Calculated properties

Compound; Case; Theory; Remark; Result
the gas-phase oxidative addition Rh(acac)(cod) + SiH2Cl2 → RhH(SiHCl2)(acac)(cod); acac: acetylacetonate, cod: 1,5-cyclooctadiene; PW6B95-D3(BJ)//ωB97X-D3(BJ); the same calculation in ωB97M-V missed its lab check on transition metals' reaction enthalpies; ΔH_rxn at 298 K -19.6 kJ mol⁻¹
gas-phase protolysis NiCp2 + HCOOH → Ni(HCOO)Cp + CpH; -; PW6B95-D3(BJ)//ωB97X-D3(BJ); the same calculation in ωB97M-V missed its lab check on transition metals' reaction enthalpies; ΔH_rxn at 298 K 35.9 kJ mol⁻¹
the gas-phase reaction SnMe3(NHiPr) → SnHMe3 + HN=CMe2; -; CCSD(T)//PBE0-D3(BJ); not checked against measurements; enthalpy of reaction at 298 K 81.0 kJ mol⁻¹
the gas-phase protolysis Al(CH3)2Cl + N2H4 → Al(NH2NH)(CH3)Cl + CH4; -; PW6B95-D3(BJ)//ωB97X-D3(BJ); -; ΔH_rxn at 298 K -106.8 kJ mol⁻¹
gas-phase reaction CH3CH(CH3)NHCCH → CH3CHNHCCH + CH3; -; r2SCAN-D4//PBE0-D3(BJ); not checked against measurements; enthalpy of reaction at 298 K 311.5 kJ mol⁻¹
gas-phase reaction Zr(NMe2)4 + HF → ZrF(NMe2)3 + HNMe2; -; r2SCAN-D4//PBE0-D3(BJ); not checked against measurements; enthalpy of reaction at 298 K -124.7 kJ mol⁻¹
the gas-phase reaction Si5H12 + H2O → Si(SiH3)3(OH) + SiH4; -; r2SCAN-D4//PBE0-D3(BJ); not checked against measurements; enthalpy of reaction at 298 K -42.5 kJ mol⁻¹
metathesis reaction NbBr₅ + Al(CH₃)₃ → Nb(CH₃)Br₄ + Al(CH₃)₂Br in the gas phase; -; CCSD(T)//ωB97X-D3(BJ); not checked against measurements; ΔH_rxn at 298 K -49.8 kJ mol⁻¹
gas-phase reaction Mo(NMe2)4 + H2O → Mo(NMe2)3(OH) + HNMe2; -; ωB97M(2)//PBE0-D3(BJ); not checked against measurements; enthalpy of reaction at 298 K -2.9 kJ mol⁻¹
the gas-phase reaction SiCl3OCH(CH2N(CH3)2)(CH3) → CH3CHCHN(CH3)CH3 + SiCl3OH; -; ωB97M-V//PBE0-D3(BJ); not checked against measurements; enthalpy of reaction at 298 K 53.8 kJ mol⁻¹
gas-phase reaction Al(CH3CH(CH2)CH3)F2 → Al(CH3CHCH2)F2 + CH3; -; CCSD(T)//PBE0-D3(BJ); not checked against measurements; enthalpy of reaction at 298 K 338.5 kJ mol⁻¹
the gas-phase reaction Mo(NEtMe)5 → MoH(NEtMe)4 + MeN=CHMe; -; ωB97M(2)//PBE0-D3(BJ); not checked against measurements; enthalpy of reaction at 298 K 101.6 kJ mol⁻¹
gas-phase reaction Al(CH3CH(CH2)CH3)2(hfac) → Al(CH3CH(CH2)CH3)(CH3CHCH2)(hfac) + CH3; hfac: hexafluoroacetylacetonate; rev-vdW-DF2//PBE0-D3(BJ); not checked against measurements; enthalpy of reaction at 298 K 258.4 kJ mol⁻¹
the gas-phase reaction TiCp(OMe)3 + H2 → TiH(OMe)3 + CpH; -; CCSD(T)//PBE0-D3(BJ); not checked against measurements; enthalpy of reaction at 298 K 142.8 kJ mol⁻¹
gas-phase conversion of NbBr₅ to Nb(HCOO)Br₄ via protonolysis by HCOOH with release of HBr; -; CCSD(T)//ωB97X-D3(BJ); the same calculation in ωB97M-V missed its lab check on transition metals' reaction enthalpies; ΔH_rxn at 298 K -16.0 kJ mol⁻¹
gas-phase reaction Mn(EtCp)2 + HF → Mn(EtCp)F + EtCpH; -; ωB97M-V//PBE0-D3(BJ); "not checked against measurements; the functionals disagree widely; a ground state's spin is unsure"; "enthalpy of reaction at 298 K -7.4 kJ mol⁻¹; ΔG (298 K, 1 bar) -38 kJ mol⁻¹; ΔG (500 K, 1 bar) -57 kJ mol⁻¹; ΔG (700 K, 1 bar) -75 kJ mol⁻¹"